Crystal; Symmetry; System; Method; Remark; ²⁷Al isotropic hyperfine coupling constant [MHz]; b(²⁷Al) = (A∥ − A_iso)/2 [MHz]
theta-aluminum oxide; -; Al vacancy defect, charge +1, spin 1, on the Al site with 4 O at a mean 1.77 Å, about C1 symmetry, nucleus: Al with 6 O at 1.84 to 2.00 Å, 1.89 Å from the atom with the most spin, mean of 2 alike; r²SCAN on HSE06 geometries; "the state is in doubt; the isotropic part lacks core polarization"; -12.3; 0.51
wurtzite AlN; P63mc; C on N's site next to interstitial H, charge -1, spin 1/2, about Cs symmetry, nucleus: Al with 1 H at 1.80 Å, 3 N at 1.92 Å and 1 C at 1.96 Å, 1.8 Å from the atom with the most spin; HSE06; "this charge is never the stable one; the isotropic part lacks core polarization"; 12.0; 3.05